1. TbAgSe2 in I41md: DFT-HSE06 (remark: 4f levels left out) calculated E_g^dir 2.50 eV
2. Na2H4Te2O7 in P-1: DFT-HSE06 calculated E_g^dir 5.09 eV, bandgap calculated with spin–orbit coupling (SOC) 4.98 eV, calculated minimum direct band gap with spin-orbit coupling 5.04 eV
3. Rb4AuO4 in I4/m: DFT-HSE06 calculated E_g^dir 1.05 eV
4. Dy2S3 in Pnma: DFT-HSE06 (remark: 4f levels left out) calculated E_g^dir 1.51 eV; vs measured: band gap = 1.77 eV (orthorhombic)